Simulation summary

formula & symmetry & system & theory & remark & result \\
\hline
MoO2I2 adsorbed on Mo(321) precovered with 7.2 CH3 per nm² & - & 1.11 nm² cell & optB88-vdW//rev-vdW-DF2 & the same calculation in rev-vdW-DF2 missed its lab check on clean surfaces; the layer rearranges into a higher form than its reference, and a lower one may exist; it may split as it lands; the search may have missed a lower arrangement of the layer & adsorption energy penalty vs. the clean surface (positive = weaker binding) 3.09 eV \\
the reaction H2O2* → 2 OH* on Rh(111) precovered with 1.3 hfac per nm² & - & 1.57 nm² cell, hfac: hexafluoroacetylacetonate & r2SCAN+rVV10//rev-vdW-DF2 & the same calculation in rev-vdW-DF2 missed its lab check on clean surfaces' barriers; any barrier to entering the layer is left out; the saddle is mainly another motion than the bond's breaking; the slab's lower magnetic state isn't used & saddle-point energy with respect to the gaseous reactant -1.20 eV \\
interstitial In near the interface of amorphous HfO2 on amorphous InGaZn4O7 & - & 2.7 Å into the amorphous HfO2 from interface 1, bonded to 5 O at charge +3, bonded to 2 Hf + 3 O at charge +1 & HSE & one site in one model; this method missed its lab check & A_iso(115In) of the atom with the highest spin population, q = +2 8180.9 MHz \\
GaN/SiO2 heterostructure formed on the polar surfaces of GaN & - & Ga atom (bonded to 2 N at 1.95 to 1.98 Å and 1 Si at 2.44 Å; 2.3 Å from the defect's centre; 0.3 Å into the GaN from the interface at the Ga face (0001) of GaN) at an N vacancy (charge +1; 1.3 Å into the GaN from the interface at the Ga face (0001) of GaN) in a stack & HSE06 ΔSCF & atoms' shifts narrowly missed their lab check; one small model of the interface; atoms move off their sites & Ga 2p core-level shift (CLS) referenced to the same atom in the defect-free cell 1.02 eV \\
the reaction Al(N(CH3)2)(EtCp)* → Al(EtCp)* + N(CH3)2* on Al-terminated NiAl(100) & - & - & harmonic transition-state theory on optB88-vdW//rev-vdW-DF2 & the same calculation in rev-vdW-DF2 missed its lab check on barriers; an adsorbate's ring lies on the surface, and has nearly left its metal & log₁₀ of the forward rate constant kf (s⁻¹) at 200 °C 2.2; log₁₀ of the forward rate constant kf (s⁻¹) at 300 °C 4.2; log₁₀ of the forward rate constant kf (s⁻¹) at 400 °C 5.6; common logarithm of the rate constant of the back reaction in s⁻¹ per site, at 300 °C and unit coverages 5.0 \\
monoclinic HfO2 & P2_1/c, No. 14 & Tc on the Hf site, charge +2, spin 1/2, about C1 symmetry, nucleus: O with 1 Tc at 1.86 Å and 2 Hf at 2.23 to 2.27 Å, 1.86 Å from the atom with the most spin & HSE & - & PAW-sphere p spin population of the atom 0.041 electrons \\
wurtzite AlN & P6_3mc, No. 186 & Hf–Zr complex (Hf(Al)–Zr(Al)), charge 0, spin 1, about Cs symmetry, nucleus: N with 2 Al at 1.82 Å, 1 Hf at 2.10 Å and 1 Zr at 2.11 Å, 2.11 Å from the atom with the most spin & HSE & the ground state is unsure & smallest-magnitude principal value of the ¹⁴N hyperfine tensor -0.60 MHz; nitrogen-14 hyperfine interaction tensor eigenvalue with the middle absolute value -1.15 MHz; A(¹⁴N) principal value (largest in magnitude) -4.28 MHz; core polarisation term of the ¹⁴N isotropic HFCC -0.75 MHz \\
Al,H-codoped polar orthorhombic ZrO2 (Pca2₁) with Al on 6.25% of cation sites and H on 3.12% of anion sites & - & stress-free, one quasi-random Zr30Al2O62H2 cell & HSE & not checked against measurements & mean electronic dielectric constant 4.64 \\
isolated Au adatom on Al(111) under 3% biaxial compressive strain & - & - & transition-state theory on r2SCAN+rVV10 & not checked against measurements; only a scale, as the barrier is under 3 kT & hopping rate per path in the easiest direction at 250 °C 8.2e+10 s⁻¹; hopping rate per path in the easiest direction at 400 °C 1.5e+11 s⁻¹ \\
excess fluorine atom in a-Ta36Si14N50 & - & in one cell, at the most stable site, with nearby atoms Ta 2.22, Ta 2.35, Ta 2.40, Ta 2.56 Å away, without zero-point energy & r²SCAN & not checked against measurements; a cell of the glass isn't fully settled; a most stable site has a host atom moved to another place, and a lower one may have been missed; a learned potential made the glass & solution energy per atom at the energetically most favourable site, relative to F2(g) -3.87 eV \\
H3PO4-mediated Si–N bond hydrolysis in SiF3–NHSi(CH3)3 (SiCN cluster model) in water & - & 3 further explicit waters, etchant at 1 mol/L, associative path & PBE0-D3(BJ)/SMD//B3LYP-D4 & this method missed its lab check & G(INT3, adduct) − G(separated reactants) at 25 °C -34.6 kJ mol⁻¹; Gibbs free energy of TS4 relative to the separated reactants (Si-O cleavage, 2 H transfers) at 25 °C 22.1 kJ mol⁻¹; ΔG_IM4 relative to the sum of the isolated reactants (adduct, T = 25 °C) -5.5 kJ mol⁻¹; relative Gibbs energy of transition state 5 (Si–N scission, 25 °C, separated reactants = 0) 13.9 kJ mol⁻¹; Gibbs energy ΔG of the post-reactive complex relative to the reactants at infinite separation (25 °C) -54.5 kJ mol⁻¹ \\
orthorhombic NiSi & Pnma, No. 62 & C atoms dispersed at random in the lattice interstices, 12.0 per 100 lattice sites, begun on the site that a learned potential chose & GGA-PBEsol & the interstitials may not be on their most stable site; the lattice partly rebuilt itself on relaxing; a cell changed shape, which a film might not allow & ΔE/interstitial, DFT-search starting site minus original starting site -0.04 eV \\
In-Ga-Zn oxide (amorphous, 3:1:1 metal atomic ratio) & - & O atom (bonded to 3 In; 2.91 Å from the defect) at an O vacancy (charge 0; the missing O was bonded to 4 In; nearest metals In at 1.9 Å, In at 2.3 Å, In at 2.6 Å, In at 2.6 Å and In at 2.8 Å) & HSE06 on r2SCAN geometries & such values missed their lab check; a learned potential made the glass; it may ionize in a larger cell & ¹⁷O C_Q 6.48 MHz \\
reaction TiCpCl3* → TiCl3* + (Cp)* on Al-terminated Al3Ti(110) precovered with 17.1 Al per nm² & - & 1.4 nm² cell & harmonic transition-state theory on r2SCAN+rVV10//rev-vdW-DF2 & the same calculation in rev-vdW-DF2 missed its lab check on clean surfaces' barriers; the barrier may be too high, as the path starts above the reactants' lowest state; DFT didn't follow the whole path; may be too fast, as any rise to the separated fragments isn't counted & log₁₀ of the forward rate constant kf (s⁻¹) at 200 °C -3.0; log₁₀ of the forward rate constant kf (s⁻¹) at 300 °C -0.1; log₁₀ of the forward rate constant kf (s⁻¹) at 400 °C 1.9; log10 of the reactive uptake coefficient per gas-surface collision at T = 300 °C -9.6 \\
cubic AlRh & Pm-3m, No. 221 & In on the Rh site & r²SCAN & - & net Bader charge of indium -0.41 e; In site moment, m(In) 0 Bohr magnetons; relaxation volume 10.4 Å3; shortest indium-aluminum distance 2.70 Å; shortest indium-rhodium distance 2.96 Å \\
4H-SiC & P6_3mc, No. 186 & Si–Ti complex (Si(C)–Ti(Si)), 4H polytype, charge +1, spin 1/2, on the quasi-cubic site of C and the quasi-cubic site of Si, about C3v symmetry, nucleus: Ti with 4 C at 1.97 to 2.16 Å and 4 Si at 2.49 to 2.57 Å, part of the defect, 2.49 Å from the atom with the most spin & r2SCAN on HSE06 geometries & not checked against measurements & ⁴⁷Ti QCC 25.1 MHz \\
single Cr adatom at a close-packed step of Ag(100) & - & - & RPBE & the same calculation in r2SCAN+rVV10 missed its lab check on metal adatoms & adsorption energy of the adatom attached to the step from the lower terrace, free-atom reference (negative = bound) -1.894 eV \\
hydrogen-covered GaN(000-1) & - & neutral B atom on Ga's site, H on three top atoms in four, 1.05 nm² cell & RPBE//r2SCAN+rVV10 & r2SCAN+rVV10 missed its lab check & segregation energy, 6th atomic layer → 2nd atomic layer (negative = favourable) -0.84 eV; segregation energy from the sixth to the fourth atomic layer, negative if favourable -0.07 eV \\
zinc-blende GaSb & F-43m & interstitial H next to interstitial H, charge 0, C1 but nearly Cs symmetry, local vibrational mode: the highest of 4, mainly a stretch of H-H & PBEsol at r2SCAN's lattice & - & harmonic wavenumber for a supercell of 64 lattice sites with single-k-point sampling 3759 1/cm \\
polar orthorhombic (Pca21) HfO2 with Sc on 6.25% of the cation sites and compensating vacancies on 1.56% of the O sites & - & (111) film at -1% biaxial strain, one quasi-random Hf30Sc2O63 cell, uniform polarization reversal with the polar and spacer layers swapping roles & r2SCAN+rVV10 & - & anion switching displacement relative to the cations (mean) 0.564 Å; path-averaged dynamical charge of the anion -1.95 e \\
Al(CH3)2I on the Al/Cu-terminated η2-CuAl(001) surface, with a the longest and b the shortest cell axis & - & - & r2SCAN+rVV10//rev-vdW-DF2 & the same calculation in rev-vdW-DF2 missed its lab check on binding energies & harmonic Gibbs free energy of adsorption at 10 Pa and 200 °C -0.47 eV; harmonic Gibbs free energy of adsorption at 10 Pa and 300 °C -0.18 eV; harmonic Gibbs free energy of adsorption at 10 Pa and 400 °C 0.10 eV \\
CH adsorbed on Si-terminated IrSi(011) (axes b < a < c) carrying 7.6 preadsorbed Si per nm² & - & 1.57 nm² cell & RPBE//rev-vdW-DF2 & the same calculation in rev-vdW-DF2 missed its lab check on clean surfaces & energy of formation from CH4(g) and H2(g) 0.24 eV; adsorption energy penalty vs. the clean surface (positive = weaker binding) -2.01 eV \\
monoclinic ZrO2 & P2_1/c, No. 14 & Ni on the Zr site, net spin 2 μB at charge +2 and 1 μB at charge +1, in a metastable form at charge +1 & r²SCAN & the same atoms are lower as another defect; one charge would lose its carrier to a band; such values missed their lab check & 1D effective phonon energy ħΩ, charge +2, +2/+1 CCD 29 meV; E(q = +1, Req of q = +2) − E(q = +1, Req of q = +1) 0.70 eV; mean number of phonons emitted (Huang–Rhys factor) on relaxing in charge state +1 from the charge +2 geometry 15; 1D effective phonon energy ħΩ, charge +1, +2/+1 CCD 36 meV; photoluminescence linewidth at 0 K for recombination of a conduction-band electron with the defect in charge state +2 0.42 eV \\
single Mn adatom on uncoated MgO(100) & - & - & transition-state theory on PBEsol with r2SCAN+rVV10's prefactor & the same calculation in r2SCAN+rVV10 missed its lab check on barriers & hopping rate per path in the easiest direction at 25 °C 4300 s⁻¹; hopping rate per path in the easiest direction at 100 °C 250000 s⁻¹; hopping rate per path in the easiest direction at 250 °C 2.5e+07 s⁻¹; hopping rate per path in the easiest direction at 400 °C 3.2e+08 s⁻¹ \\
bare β-Si3N4(10-10) & - & recoil ejection of Si from the surface, kick along the outward normal to the Si atom, which has 4 Si-N bonds to the surface and lies 0.55 Å below the highest atom, 1.32 nm² cell at 0 K & PBEsol on r2SCAN geometries & not checked against measurements & unrelaxed removal energy of neutral Si (all atoms fixed) 13.86 eV \\
NiCl2 adsorbed on Al-terminated Ni2Al3(10-11) & - & - & r2SCAN+rVV10//rev-vdW-DF2 & the same calculation in rev-vdW-DF2 missed its lab check & surface binding energy of the adsorbate, Eb (negative if bound) -5.36 eV; ΔEf (vs. Ni(s), HCl(g), H2(g)) -4.29 eV \\
a-SiO2/a-InGaZnO4 stack & - & O atom (bonded to 2 Si at 1.63 Å with an angle of 131°; 4.9 Å from the defect's centre; 5.5 Å into the amorphous SiO2 from the other interface) at an O vacancy (charge 0; 3.0 Å into the amorphous SiO2 from the interface) in a stack & HSE & one small model of the interface & q_O (IAO, ground state) -0.92 e \\
amorphous In-Ga-Zn oxide (In:Ga:Zn = 1:3:2) & - & Zn atom (with a share of the trapped electrons; neighbours O at 1.94 and 1.98 Å; nearest metal Ga at 2.43 Å; 1.22 Å from the defect) at an O vacancy with one H 3.9 Å away (charge -1; as H on metal; the missing O was bonded to 2 Ga and 1 Zn; the metals nearest to the vacant site are Zn at 1.2 Å, Ga at 1.8 Å, Ga at 2.2 Å, Zn at 3.1 Å and Zn at 3.6 Å) & LAK on r2SCAN geometries & such values missed their lab check; a learned potential made the glass; metals trap two of the electrons, and in HSE06 such forms are almost never as stable as charge +1; includes a lasting rearrangement of the glass & ⁶⁷Zn quadrupole coupling constant (C_Q) 45.7 MHz; EFG asymmetry parameter η 0.25 \\
a-HfO2/a-Al2O3 stack & - & O atom (bonded to 1 Al at 1.71 Å and 1 Hf at 1.95 Å with an angle of 152°; 3.2 Å from the defect's centre; 0.4 Å into the amorphous HfO2 from the interface) at an O vacancy with added F (charge +1; 0.1 Å into the amorphous Al2O3 from the interface) in a stack & r2SCAN ΔSCF on HSE06 geometries & atoms' shifts narrowly missed their lab check; one small model of the interface; includes a wider rearrangement of the stack; atoms move off their sites & O 1s core-level shift (CLS) referenced to the same atom in the defect-free cell -0.84 eV \\
single Nb adatom at a close-packed step of Cu(100) & - & - & transition-state theory on r2SCAN+rVV10 & this method missed its lab check on barriers; the adatom is metastable, as it's lower once it enters or rearranges the surface; functionals disagree on its spin & terrace hopping rate per path at 25 °C 2900 s⁻¹; terrace hopping rate per path at 100 °C 190000 s⁻¹; terrace hopping rate per path at 250 °C 2.2e+07 s⁻¹; terrace hopping rate per path at 400 °C 3e+08 s⁻¹ \\
ZrSiO4 & I41/amd & Al on Si's site next to interstitial H, charge -1, spin 1/2, about C1 symmetry, nucleus: O with 1 Si at 1.61 Å and 2 Zr at 2.17 to 2.19 Å, 2.17 Å from the atom with the most spin & r2SCAN on HSE06 geometries & this charge is never the stable one; in a test radical the isotropic part was over 25% off the all-electron value & isotropic ¹⁷O hyperfine constant A_iso 0.99 MHz; ¹⁷O dipolar hyperfine coupling T (A∥ = a_iso + 2T) -1.35 MHz \\
bare (111) face of Cu2O & - & C atom (in CH3; bonded to 3 H, and to Cu of the surface) of reacted Hf(MeCp)2Me(OMe) (split into C13H17HfO (on O) and CH3 (on Cu)), coverage 0.81 per nm² & PBEsol ΔSCF on r2SCAN+rVV10 geometries & not checked against measurements; another termination may be more stable; the surface is metastable, as it has a lower form; includes a rearrangement of the slab; other products may be lower & core-level C 1s binding-energy shift (relative to C bonded to 3 H and Hf in gaseous Hf(MeCp)2Me(OMe)) -0.26 eV \\